At the BEEF-vdW level, Hg1 O1 in R3m (remark: doubtful: it relaxed to a cell whose proportions differ from the given one's by over 8%) shows a calculated band gap of 0.00 eV. Experiment gives Hg1 O1 (montroydite, Pnma) a band gap of 1.9 eV.